Simulation summary

Crystal & Space group & Case & Theory & Work function φ [eV] & experiment \\
\hline
ZrTi2N3 (10-10) surface & P-3m1, no. 164 & thickness t = 10.7 Å & rev-vdW-DF2 & 4.2 & - \\
β-MoSi2 & P6222 & (11-20) surface, 3.8 Å film & r2SCAN+D3(BJ) & 4.5 & MoSi2 (I4/mmm): work function 4.73 eV \\